Calculated properties

| Formula | System | Method | Distance from the yttrium centre to a ligand chlorine atom [angstrom] | Y–N distance [angstrom] | θ(Cl–Y–Cl) [degrees] | Smallest angle between Y–Cl and Y–N bonds at the same Y atom [degrees] | θ_max(Cl–Y–N) [degrees] |
|---|---|---|---|---|---|---|---|
| gaseous YCl2(NiPr2)⁺ | doublet, cation of: dichloro(diisopropylamido)yttrium | ωB97X-D3(BJ) | 2.408 | 2.308 | 133 | 113 | 114 |